DFT results

RPBE predicts that Mn solute atom at the [001] symmetric tilt Σ5 (310) grain boundary in face-centred cubic Ir (areal solute density 1/0.94 nm⁻²) (remark: the same calculation in r2SCAN missed its lab check) has a min E_seg vs. substitutional solute in bulk Ir (E_seg < 0: segregation favored) of -0.10 eV.